Simulation summary

r2SCAN gives monoclinic AgSbO3 in No. 12 (remark: doubtful: two programs disagree under PBEsol) a ∠(a, c) of the conventional cell of 114.2 degrees.

r2SCAN predicts that SrS4 in P2/m (remark: doubtful) has a ∠(a, c) of the conventional cell of 100.2 degrees.

HSE06 predicts that monoclinic Cu2Ge3O8 in No. 12 (remark: not the ground state; doubtful: two programs disagree under PBEsol) has a ∠(a, c) of the conventional cell of 101.3 degrees.

PBEsol gives monoclinic ScGaSb2S6 in No. 6 (remark: doubtful) a ∠(a, c) of the conventional cell of 106.2 degrees.